Computed values

BaSrFe2O6 (P4/mmm), +4.5% shear strain between [001] and [100] by GGA-PBEsol (remark: doubtful) → spin polarisation near the Fermi level -26.19 %